Computed values

- ordered KCl0.5Br0.5 [C2/m], [100]–[010] shear strain: +6.75%: optB88-vdW reciprocal of the direction-averaged inverse hole effective mass 1.553 mₑ, strain energy per atom 8.960 meV/atom, shear stress component 1.295 GPa
- delafossite AgTaN2 [R-3m], +1% equibiaxial strain in (0001): GGA-PBE reciprocal of the direction-averaged inverse hole effective mass 0.331 mₑ, strain energy per atom 3.030 meV/atom, average in-plane normal stress (+ tensile, − compressive) 3.663 GPa
- Mg2ZnCl6 [C2/m]: PBE+D3(BJ) static k value 6.5
- Cd5HgS3Se3 [Cm]: GGA-PBEsol volume 26.6 Å³ per atom